Computed values

Calculations on the Li(i)-C(O) complex in monoclinic hafnium oxide (charge -1, on the O site with 4 Hf at 2.14 to 2.25 Å, atom: Li with 4 O at 1.84 to 2.13 Å, 1 C at 2.13 Å and 3 Hf at 2.40 to 2.83 Å, part of the defect) with PBEsol ΔSCF on r2SCAN geometries (remark: such values missed their lab check, which had only other elements) yield a Li 1s binding energy minus that of lithium substituting for hafnium in charge state -3 of -0.14 eV.